Computed values

* Cs2Te·3H2O (P3m1): r²SCAN computed band gap 2.8 eV
* ScTe2O5Cl (P-1): r2SCAN+rVV10 density 4.39 g/cm³, energy above competing phases 60 meV/atom, cohesive energy 4.60 eV/atom